DFT results

Calculations on substitutional H on an O site (H_O) in low-density amorphous InGaZnO₄ (5.24 g/cm³) (Ga–H–Zn bridge in charge state 0, Ga–H 1.65 Å, H–Zn 1.75 Å, min. H···O separation 2.80 Å) with r2SCAN meta-GGA (remark: a learned potential made the glass) yield a Bader charge of H of -0.45 e.